{"formula": "aluminum nitride (AlN)", "sg": "P63mc, No. 186", "case": "ordered alloy formed by replacing 1 out of every 8 N atoms with P, wurtzite structure, neutral Al8N7P cell of symmetry P3m1, in tension along [0001], other stresses relaxed", "xc": "DFT (r2SCAN)", "min. Al-N distance at max. stress (neighbors defined at zero strain) [Å]": 1.9, "largest separation of initially neighbouring aluminum and nitrogen atoms at the highest stress reached [Å]": 2.36, "min. Al-P distance at max. stress (neighbors defined at zero strain) [Å]": 2.22, "largest separation of initially neighbouring aluminum and phosphorus atoms at the highest stress reached [Å]": 2.36}